Simulation summary

## RbAlTe2 (space group I4/mcm)
PET-MAD-S 1.6 (machine-learned potential) results
elastic constant C44: 10.82 GPa
Poisson's ratio (Hill average): 0.251
longitudinal speed of sound in a polycrystal: 2.856 km/s
transverse speed of sound in a polycrystal: 1.648 km/s
elastic Debye temperature: 167.1 K